Computed values

1. Hf2SiAs3 (P-4m2), (001) surface: learned potential, on a structure that it relaxed and DFT didn't ΔE_ads of H* (MLFF energy, MLFF-optimised geometry) -0.38 eV, MLIP adsorption energy of OH (MLIP-relaxed structure) 0.21 eV, MLP-predicted Ead of H minus that of OH on the MLP-relaxed structure -0.59 eV